DFT-r2SCAN run on orthorhombic ordered Si2.5Ge0.5C2 in #44, under uniaxial strain of +1% in the [100] direction finished: cell length a = 3.190 Å, lattice constant b = 16.42 Å, c-axis length = 4.581 Å, density = 3.613 g/cm³, mean nearest-neighbour distance = 1.945 Å, minimum distance from C to its nearest neighbors = 1.891 Å
SG4 run on tetragonal AlCu3Ni in #107 finished: volume per atom = 11.7 Å³/atom
DFT-r2SCAN run on hexagonal GaMnNb in #194 (remark: doubtful) finished: lowest zone-center optical phonon frequency (negative if imaginary) = 84.02 cm⁻¹
DFT-r2SCAN run on rhombohedral Ag6Co in #166 finished: magnetic moment per atom = 0.29 μ_B/atom
DFT-PBEsol run on rhombohedral ZnMoO2 in #166 finished: DOS near EF (about ±0.2 eV) = 0.442 states/eV per atom, average band velocity magnitude at EF = 5.519 10⁵ m/s
optB86b-vdW run on rhombohedral Zn17Y2 in #166, +2.4% biaxial strain parallel to (0001) finished: reflectance R at λ = 589 nm = 70.51 %, index of refraction n for 589 nm light = 3.569, index of refraction n for 193 nm light = 0.351, absorption index k at 193 nm = 1.990
DFT-HSE06 run on orthorhombic TiSc4Se3 in #65 (remark: not the ground state) finished: DOS near EF (about ±0.2 eV) = 0.436 states/eV per atom, spin polarization ratio near the Fermi energy = -10.29 %, highest spin moment of any atom = 1.933 μ_B
DFT-r2SCAN run on Pd2Cu3 in I4/mmm finished: theoretical energy band gap = 0.00 eV
DFT-HSE06 run on monoclinic SnCdSi2O7 in #5 finished: theoretical energy band gap = 4.65 eV
r²SCAN+rVV10 run on orthorhombic InB2N2As in #42 finished: formation energy per atom = -0.31 eV per atom
TM run on orthorhombic Al6Ir5 in #71 finished: volume per atom = 14.1 Å³/atom
r²SCAN+rVV10 run on beta-SnSe (remark: doubtful: the gap is so narrow that the bands may be inverted) finished: electron band mass = 0.19 m0
DFT-PBEsol run on tetragonal Ir9MoV2 in #123 finished: elastic stiffness coefficient c33 = 603.3 GPa, elastic stiffness coefficient c44 = 281.0 GPa, Hill-averaged Poisson ratio = 0.229, longitudinal wave velocity of the polycrystalline aggregate = 5.919 km/s, transverse elastic wave velocity in the polycrystal = 3.508 km/s, Debye temperature from elastic constants = 481.6 K
DFT-r2SCAN run on tetragonal SnCoAu2 in #123 finished: volume per atom = 17.9 Å³/atom
PET-OMat-S (machine-learned potential) run on monoclinic ZnBeCu4Ge2Se6Te2 in #6, -1.6% biaxial strain parallel to (001) finished: strain energy Es = 4.454 meV per atom, mean biaxial stress (tension positive) = -1.950 GPa
GFN1-xTB (tight binding) run on tetragonal SiC in #115, -0.5% biaxial strain parallel to (001) finished: DOS near EF (about ±0.2 eV) = 0.343 states/eV per atom, strain energy Es = 0.181 meV per atom, mean biaxial stress (tension positive) = -0.834 GPa